## H₂N-Si-O-Si-OH surface dimer (ε = +0.5%)
PBE results
steric and strain contribution to the energy: -0.29 eV per dimer

## HO–Si–CH2–Si–NH2 dimers
PBE results
steric and strain contribution to the energy: 0.17 eV per dimer
ionization energy: 3.95 eV

## H3CO–Si–NH–Si–NH2 dimers at −1% strain
PBE results
steric and strain contribution to the energy: 0.16 eV per dimer
ionization energy: 3.46 eV

## Si–Si dimer with H₃CO– on the left atom and –Br on the right under +1.5% applied strain
PBE results
steric and strain contribution to the energy: 0.08 eV per dimer

## NC–Si–NH–Si–OH surface dimer
PBE results
steric and strain contribution to the energy: 0.10 eV per dimer

## +2% strained F–Si(O)–CH₂–Si–Cl dimer structure
PBE results
steric and strain contribution to the energy: 0.96 eV per dimer
ionization energy: 5.33 eV

## F–Si(NH)–S–Si(O)–CN surface dimer
PBE results
steric and strain contribution to the energy: 2.41 eV per dimer
ionization energy: 7.15 eV

## H2N–Si–CH2–Si(O)–Cl dimers
PBE results
steric and strain contribution to the energy: 1.18 eV per dimer
ionization energy: 4.73 eV

## H3CO–Si(O)–O–Si–OH dimers at +0.5% strain
PBE results
steric and strain contribution to the energy: 0.21 eV per dimer

## H₃CO–Si–NH–Si–OCH₃ surface dimer under −1% strain
PBE results
steric and strain contribution to the energy: 0.43 eV per dimer
ionization energy: 3.42 eV

## HO-Si(NH)(NH)-CH₂-Si-H dimer structure (ε = +2%)
PBE results
steric and strain contribution to the energy: 1.46 eV per dimer
ionization energy: 3.92 eV

## +1%-strained H–Si–CH₂–Si(O)–CH₃ dimer
PBE results
steric and strain contribution to the energy: 1.14 eV per dimer

## surface with Cl–Si(O)(O)–O–Si–NH₂ dimers at an applied strain of +0.5%
PBE results
steric and strain contribution to the energy: 0.51 eV per dimer

## H₃C-Si-O-Si(NH)-NH₂ dimer structure
PBE results
steric and strain contribution to the energy: 0.98 eV per dimer
ionization energy: 3.88 eV

## +0.5%-strained surface with H₂P–Si(O)–Si–OH dimers
PBE results
steric and strain contribution to the energy: 1.01 eV per dimer
ionization energy: 4.60 eV

## Si dimer terminated by F on the left atom and Br on the right at a strain of +1.5%
PBE results
steric and strain contribution to the energy: 0.16 eV per dimer
ionization energy: 5.73 eV

## HO–Si–Si–Br dimers
PBE results
steric and strain contribution to the energy: 0.03 eV per dimer
ionization energy: 5.38 eV

## F–Si–NH–Si(O)–F dimer under −1% strain
PBE results
steric and strain contribution to the energy: 0.62 eV per dimer
ionization energy: 5.42 eV

## NC-Si-O-Si(O)(O)-OH dimer structure
PBE results
steric and strain contribution to the energy: 0.40 eV per dimer
ionization energy: 6.59 eV

## NC-Si(O)(O)-CH₂-Si-OH dimer configuration at an applied strain of +0.5%
PBE results
steric and strain contribution to the energy: 0.74 eV per dimer
ionization energy: 5.87 eV

## F-Si(NH)-S-Si-CN surface dimer
PBE results
steric and strain contribution to the energy: 1.60 eV per dimer
ionization energy: 7.20 eV

## −1%-strained O-bridged Si dimer structure terminated by F (left) and H (right)
PBE results
steric and strain contribution to the energy: 0.05 eV per dimer
ionization energy: 5.56 eV

## H2N–Si(CH2)–Si–CH3 dimers at +1.5% strain
PBE results
steric and strain contribution to the energy: 1.26 eV per dimer
ionization energy: 3.52 eV

## sulfur-bridged silicon dimer terminated by H₃C– (left) and –H (right)
PBE results
steric and strain contribution to the energy: 0.40 eV per dimer
ionization energy: 4.59 eV